LaH2F (P6/mmm, no. 191); DFT-PBE; computed bandgap energy: 2.37 eV
hexagonal GeSb2Te4 (R-3m, no. 166), (10-11) slab, film 11.2 angstroms in thickness; DFT-PBEsol (remark: doubtful: it includes the strain energy of another functional's geometry); γ_surf: 0.43 J m-2
Cd2SSe (P3m1), neutral S-on-Se antisite, 36-atom cell; DFT-PBEsol; computed largest energy gap near the Fermi level: 0.691 eV; computed energy gap between occupied and unoccupied states: 0.691 eV
NiCo3Si8 (I4/mmm, no. 139), neutral cobalt vacancy (site 1 of 2), 24-atom supercell, elemental reference states; rev-vdW-DF2 (remark: doubtful: it includes the strain energy of another functional's geometry); defect formation enthalpy ΔHf: 2.64 eV
w-BN (P63mc); DFT (LDA) (remark: doubtful: it includes the strain energy of another functional's geometry); formation energy from the elements: -1.54 eV atom⁻¹ [measured: formation enthalpy -262 kJ/mol (w-BN (wurtzitic), 298 K, derived from measured w-BN to h-BN transformation enthalpy, differential scanning calorimetry)]
NbC (P63/mmc, no. 194), (0001) slab, film 6.7 angstroms in thickness; DFT-PBE; γ_surf: 1.65 J m-2 [measured: NbC (Fm-3m): mean surface energy 2.35 J/m²]
NiCoIrSi6 (Imm2, no. 44), (100) slab, film 5.7 angstroms in thickness; DFT-PBE; work function: 4.72 eV
In2Sc3YN6 (Pmm2, no. 25); DFT-PBE; lattice parameter a: 3.298 Å; lattice parameter b: 4.670 Å; cell parameter along the c axis: 9.818 Å
rammelsbergite (NiAs2) (Pnnm, no. 58), (010) slab, film 8.6 angstroms in thickness; MACE-MPA-0 (machine-learned potential); γ_surf: 0.71 J m-2
ordered Al0.75Ga0.25Te0.5Se0.5 (C2, no. 5); DFT-PBEsol; mean bond length at the Al site for 4-fold coordination: 2.922 Å
ordered In0.5Al1.5O3 (R3, no. 146), neutral indium self-interstitial, 40-atom supercell, elemental reference states; DFT-PBE; defect formation enthalpy ΔHf: 9.94 eV
Mg3SSe2 (Imm2, no. 44), substitutional copper on the magnesium site (next to 1 S and 3 Se), substituted fraction x = 1/15; DFT-PBEsol; energy of substitution: 3.13 eV